Computed values

Crystal & Case & Functional & Remark & Result \\
\hline
first transition state in the aqueous cleavage of the Si-N bond of SiF3-NHSi(OH)3 (a cluster model of silicon nitride) by HF with H3O⁺ & 3 further explicit waters, etchant at 1 mol/L, its parts already together, associative path; at this point: Si-F forms and H transfer & B3LYP-D4/C-PCM & - & distance between the central Si and the leaving N 1.685 angstrom; magnitude of the imaginary frequency ν‡ 219 cm-1; internuclear distance of the nascent Si–F bond 2.322 angstrom; ∠(incoming group···central atom–leaving group) 80 deg \\
transition state of the gas-phase reaction Ru(cyclo[CHCHCHCHN])(EtCp) + Si(OH)(OSiH3)3 → Ru(EtCp)(OH) + Si(OSiH3)3(cyclo[NCHCHCHCH]) & singlet path; second reactant: a molecular model of a lone silanol; surface modeled: silica & ωB97X-D3(BJ) & - & distance between the Si and N atoms of the bond being made 1.94 angstrom; Mayer bond order of the incipient Si···N bond 0.78 \\
first intermediate in the aqueous cleavage of the Si-N bond of SiF3-NHSiH3 (a cluster model of silicon nitride) by HF with H3PO4 & 3 further explicit waters, etchant at 1 mol/L, its parts already together, associative path; at this point: adduct & B3LYP-D4/C-PCM & - & distance between the central Si and the leaving N 1.740 angstrom \\
second transition state (TS2) for breaking the Si-N bond of the Si3N4 model cluster Si(NH2)3-N(SiH3)2 with OH⁻(aq) & 3 further explicit waters, etchant at 1 mol/L, associative path; at this point: Si-N breaks & B3LYP-D4/C-PCM & - & distance between the central Si and the leaving N 2.456 angstrom; magnitude of the imaginary frequency ν‡ 160 cm-1 \\
second transition state in the aqueous cleavage of the Si-N bond of Si(OSi(OH)3)(OH)2-NHSiH3 (a cluster model of nitride with silica on it) by water (helped by H3PO4) & 3 further explicit waters, etchant at 1 mol/L, associative path; at this point: Si-N breaks and H transfer & B3LYP-D4/C-PCM & - & distance between the central Si and the leaving N 2.442 angstrom; magnitude of the imaginary frequency ν‡ 214 cm-1 \\
the fourth intermediate in the aqueous cleavage of the Si-N bond of Si(NH2)3-NHSi(NH2)3 (a cluster model of silicon nitride) by acid hydrolysis with H3O⁺ & 3 further explicit waters, etchant at 1 mol/L, associative path; at this point: adduct & B3LYP-D4/C-PCM & - & distance between the central Si and the leaving N 1.858 angstrom; silicon–oxygen distance in the new bond 1.641 angstrom; bond angle between the newly attached and departing groups 112 deg \\
the third intermediate in the aqueous cleavage of the Si-N bond of Si(NH2)2(OH)-NHSiH3 (a cluster model of silicon nitride) by HF & 3 further explicit waters, etchant at 1 mol/L, associative path; at this point: adduct & B3LYP-D4/C-PCM & - & distance between the central Si and the leaving N 1.735 angstrom \\
fourth transition state in the aqueous cleavage of the Si-N bond of Si(NH2)2F-NHSiH3 (a cluster model of silicon nitride) by F⁻ & 4 further explicit waters, etchant at 1 mol/L, associative path; at this point: H transfer & B3LYP-D4/C-PCM & - & distance between the central Si and the leaving N 1.910 angstrom; magnitude of the imaginary frequency ν‡ 1002 cm-1 \\
first TS of Si-N bond scission by HF in aqueous solution (Si(NHSiH3)(NH2)2-NH2 cluster model of silicon nitride) & 3 further explicit waters, etchant at 1 mol/L, associative path; at this point: Si-F forms & B3LYP-D4/C-PCM & - & distance between the central Si and the leaving N 1.871 angstrom; magnitude of the imaginary frequency ν‡ 119 cm-1; internuclear distance of the nascent Si–F bond 2.351 angstrom; ∠(incoming group···central atom–leaving group) 74 deg \\
first intermediate in the aqueous cleavage of the Si-N bond of Si(NH2)3-NH2 (a cluster model of silicon nitride) by HF with acetic acid & 3 further explicit waters, etchant at 1 mol/L, its parts already together, associative path; at this point: adduct & B3LYP-D4/C-PCM & - & distance between the central Si and the leaving N 2.008 angstrom; silicon–fluorine distance in the new bond 1.712 angstrom; bond angle between the newly attached and departing groups 178 deg \\
fourth transition state in the aqueous cleavage of the Si-N bond of Si(NH2)3-N(CH3)SiH3 (a cluster model of SiCN) by HF & 3 further explicit waters, etchant at 1 mol/L, associative path; at this point: Si-N breaks & B3LYP-D4/C-PCM & - & distance between the central Si and the leaving N 2.518 angstrom; magnitude of the imaginary frequency ν‡ 104 cm-1 \\
first transition state in the aqueous cleavage of the Si-N bond of Si(NH2)3-NHSiH3 (a cluster model of silicon nitride) by HF with acetic acid & 3 further explicit waters, etchant at 1 mol/L, its parts already together, associative path; at this point: Si-F forms & B3LYP-D4/C-PCM & - & distance between the central Si and the leaving N 1.704 angstrom; magnitude of the imaginary frequency ν‡ 92 cm-1; internuclear distance of the nascent Si–F bond 2.387 angstrom; ∠(incoming group···central atom–leaving group) 79 deg \\
complex formed between C6H5NH2 and Si(NH2)(OSiH3)3 in the gas phase before they react to yield NH3 and Si(OSiH3)3(NHC6H5) & singlet; second reactant: a molecular model of an amino group on oxide; surface modeled: silicon oxynitride & ωB97X-D3(BJ) & - & distance between the Si and N atoms that become bonded in the reaction 3.35 angstrom; Mayer bond index of the Si-N bond that the reaction creates 0.02 \\
the fourth transition state in the aqueous cleavage of the Si-N bond of Si(NH2)3-NH2 (a cluster model of silicon nitride) by water (helped by H3PO4) & 3 further explicit waters, etchant at 1 mol/L, associative path; at this point: Si-N breaks & B3LYP-D4/C-PCM & - & distance between the central Si and the leaving N 3.165 angstrom; magnitude of the imaginary frequency ν‡ 83 cm-1 \\
second intermediate in the aqueous cleavage of the Si-N bond of Si(NH2)3-NH2 (a cluster model of silicon nitride) by HF2⁻ with NH4⁺ & 3 further explicit waters, etchant at 1 mol/L, its parts already together, associative path; at this point: adduct & B3LYP-D4/C-PCM & - & distance between the central Si and the leaving N 1.973 angstrom; silicon–fluorine distance in the new bond 1.705 angstrom; bond angle between the newly attached and departing groups 175 deg \\
fourth transition state in the aqueous cleavage of the Si-N bond of Si(NH2)3-NHSiH3 (a cluster model of silicon nitride) by water (helped by F⁻) & 3 further explicit waters, etchant at 1 mol/L, associative path; at this point: Si-N breaks & B3LYP-D4/C-PCM & - & distance between the central Si and the leaving N 2.409 angstrom; magnitude of the imaginary frequency ν‡ 134 cm-1 \\
first transition state in the aqueous cleavage of the Si-N bond of Si(OH)3-N(SiH3)2 (a cluster model of silicon nitride) by HF with HCl & 3 further explicit waters, etchant at 1 mol/L, its parts already together, associative path; at this point: Si-F forms and H transfer & B3LYP-D4/C-PCM & - & distance between the central Si and the leaving N 1.879 angstrom; magnitude of the imaginary frequency ν‡ 190 cm-1; internuclear distance of the nascent Si–F bond 2.370 angstrom; ∠(incoming group···central atom–leaving group) 172 deg \\
first intermediate in the aqueous cleavage of the Si-N bond of Si(NH2)3-N(SiH3)2 (a cluster model of silicon nitride) by two HF & 3 further explicit waters, etchant at 1 mol/L, its parts already together, associative path; at this point: adduct & B3LYP-D4/C-PCM & - & distance between the central Si and the leaving N 1.753 angstrom; silicon–fluorine distance in the new bond 1.746 angstrom; bond angle between the newly attached and departing groups 92 deg \\
the first intermediate in the aqueous cleavage of the Si-N bond of SiH2(NH2)-NHSiH3 (a cluster model of hydrogen-rich nitride or polysilazane) by HF2⁻ & 3 further explicit waters, etchant at 1 mol/L, associative path; at this point: adduct & B3LYP-D4/C-PCM & - & distance between the central Si and the leaving N 1.745 angstrom; silicon–fluorine distance in the new bond 1.738 angstrom; bond angle between the newly attached and departing groups 92 deg \\
second intermediate in the aqueous cleavage of the Si-N bond of Si(OSi(OH)3)(OH)2-NHSiH3 (a cluster model of nitride with silica on it) by HF2⁻ & 3 further explicit waters, etchant at 1 mol/L, associative path; at this point: adduct & B3LYP-D4/C-PCM & - & distance between the central Si and the leaving N 2.013 angstrom; silicon–fluorine distance in the new bond 1.728 angstrom; bond angle between the newly attached and departing groups 176 deg \\
third saddle point on the path by which the HF2⁻ anion cleaves the Si–N bond of the silicon nitride model compound Si(OH)3-N(SiH3)2 in water & 3 further explicit waters, etchant at 1 mol/L, associative path; at this point: Si-N breaks & B3LYP-D4/C-PCM & - & distance between the central Si and the leaving N 2.384 angstrom; magnitude of the imaginary frequency ν‡ 189 cm-1 \\
intermediate for Si-N bond breaking in wet etching of SiCN by aqueous HF2⁻ (cluster model Si(OH)3-NHCH3) & 3 further explicit waters, etchant at 1 mol/L, associative path; at this point: adduct & B3LYP-D4/C-PCM & - & distance between the central Si and the leaving N 1.981 angstrom; silicon–fluorine distance in the new bond 1.714 angstrom; bond angle between the newly attached and departing groups 178 deg \\
fifth intermediate in the aqueous cleavage of the Si-N bond of Si(SiH3)(NH2)2-NHSiH3 (a cluster model of silicon-rich nitride) by HF & 3 further explicit waters, etchant at 1 mol/L, associative path; at this point: adduct & B3LYP-D4/C-PCM & - & distance between the central Si and the leaving N 2.063 angstrom \\
third intermediate in the aqueous cleavage of the Si-N bond of Si(NHSiH3)(NH2)2-NH2 (a cluster model of silicon nitride) by water & 3 further explicit waters, in pure water, associative path; at this point: adduct & B3LYP-D4/C-PCM & - & distance between the central Si and the leaving N 2.035 angstrom; silicon–oxygen distance in the new bond 1.615 angstrom; bond angle between the newly attached and departing groups 91 deg \\
the gas-phase reaction CH3CH2OH + cyclo[NHSiH2NHSiH2] → CH3CH2OSiH2NHSiH2NH2 & second reactant: a molecular model of a silazane ring of two Si; surface modeled: silicon nitride & ωB97X-D3(BJ) & a structure keeps a stray imaginary mode & reacting Si-N bond distance in reactant 2 1.73 angstrom; Mayer bond order of the second reactant's reacting silicon–nitrogen bond 1.05; Hirshfeld partial charge on Si at the reaction site of the second reactant 0.42 e \\
first transition state in the aqueous cleavage of the Si-N bond of SiF2-NH in the ring SiF2NH(SiH2NH)2 (a cluster model of silicon nitride) by OH⁻ & 3 further explicit waters, etchant at 1 mol/L, associative path; at this point: Si-O forms & B3LYP-D4/C-PCM & - & distance between the central Si and the leaving N 1.725 angstrom; magnitude of the imaginary frequency ν‡ 107 cm-1; internuclear distance of the nascent Si–O bond 2.631 angstrom; ∠(incoming group···central atom–leaving group) 177 deg \\
second transition state in the aqueous cleavage of the Si-N bond of Si(OH)3-NH2 (a cluster model of silicon nitride) by HF with acetic acid & 3 further explicit waters, etchant at 1 mol/L, its parts already together, associative path; at this point: Si-N breaks & B3LYP-D4/C-PCM & - & distance between the central Si and the leaving N 2.791 angstrom; magnitude of the imaginary frequency ν‡ 91 cm-1 \\
the fifth intermediate in the aqueous cleavage of the Si-N bond of Si(NH2)2F-NHSiH3 (a cluster model of silicon nitride) by acid hydrolysis with H3O⁺ & 6 further explicit waters, etchant at 1 mol/L, associative path; at this point: adduct & B3LYP-D4/C-PCM & - & distance between the central Si and the leaving N 1.811 angstrom \\
third transition state in the aqueous cleavage of the Si-N bond of SiF2-NH in the ring SiF2NH(SiH2NH)2 (a cluster model of silicon nitride) by water & 3 further explicit waters, in pure water, associative path; at this point: 2 H transfers & B3LYP-D4/C-PCM & - & distance between the central Si and the leaving N 1.783 angstrom; magnitude of the imaginary frequency ν‡ 408 cm-1 \\
third saddle point on the path by which the HF2⁻ anion cleaves the Si–N bond of the silicon nitride model compound Si(NHSiH3)2(OH)-NHSiH3 in water & 3 further explicit waters, etchant at 1 mol/L, associative path; at this point: Si-N breaks & B3LYP-D4/C-PCM & - & distance between the central Si and the leaving N 2.543 angstrom; magnitude of the imaginary frequency ν‡ 110 cm-1 \\
second transition state (TS2) for breaking the Si-N bond of the Si3N4 model cluster Si(NH2)3-NHSiH3 with NH2O⁻(aq) & 3 further explicit waters, etchant at 1 mol/L, associative path; at this point: H transfer & B3LYP-D4/C-PCM & - & distance between the central Si and the leaving N 2.009 angstrom; magnitude of the imaginary frequency ν‡ 943 cm-1 \\
first transition state in the aqueous cleavage of the Si-N bond of Si(NH2)2(OH)-NHSiH3 (a cluster model of silicon nitride) by water (helped by H2PO4⁻) & 3 further explicit waters, etchant at 1 mol/L, associative path; at this point: Si-O forms & B3LYP-D4/C-PCM & - & distance between the central Si and the leaving N 1.696 angstrom; magnitude of the imaginary frequency ν‡ 36 cm-1; internuclear distance of the nascent Si–O bond 3.294 angstrom; ∠(incoming group···central atom–leaving group) 76 deg \\